{"formula": "polar orthorhombic hafnium(IV) oxide", "sg": "Pca2_1, orthorhombic", "case": "N_{O}-N_{O}, charge +1, spin 1/2, on the O site with 3 Hf at a mean 2.10 Å and the O site with 3 Hf at a mean 2.10 Å, about C1 symmetry", "xc": "DD-PBE0 on HSE06 geometries", "remark": "the electron may be partly the host's own", "N↑ − N↓ summed over all Hf atoms [electrons]": 0.08, "N↑ − N↓ summed over all N atoms [electrons]": 0.84, "N↑ − N↓ summed over all O atoms [electrons]": 0.08}